DFT results

Within WC, tetragonal Mg$_{8}$Ga (I4/mmm) is found to have a density of states within about 0.2 eV of the Fermi energy of 0.382 states/eV per atom.
Within HSE06, orthorhombic K$_{4}$Ag$_{2}$Au$_{2}$SeS$_{3}$ (Imm2) is found to have a calculated electronic band gap of 0.8 eV.
$\mathrm{V_{Mo}}^{×}$ (site 3 of 3) in orthorhombic W$_{4}$Mo$_{3}$CrC$_{8}$ (Amm2) (32-atom cell, from the pure elements) was studied in PET-OMat-S (machine-learned potential), where its energy of formation equals 5.8 eV.
$\mathrm{S_{O}}$ in tetragonal La$_{4}$Cu$_{2}$O (I4/mmm) (1 in 5) was studied in vdW-DF-C09 (remark: doubtful: it includes the strain energy of another functional's geometry), where its ΔE$_{sub}$ equals 3.2 eV.
orthorhombic VCr(010) (Cmmm) (4.1 Å film) was studied in r²SCAN+rVV10, where its density of states within about 0.2 eV of the Fermi energy equals 1.551 states/eV per atom.
Within PET-MAD-S 1.6 (machine-learned potential), $\mathrm{Ta_{Sr}}$ in tetragonal SrLaSi$_{4}$ (I$\bar{4}$m2) (1 in 9) is found to have a ΔE$_{sub}$ of 3.4 eV.
Within PBEsol, $\mathrm{Hf_{Sc}}$ (site 2 of 2) in rhombohedral Sc$_{2}$TiVO$_{6}$ (R3) (12.5% Hf) (remark: not the ground state) is found to have a calculated gap between the highest occupied and lowest unoccupied levels of 0.000 eV.
Within PBEsol, CuIrS2 (P21/m) is found to have an E$_{form}$ of -0.3 eV/atom.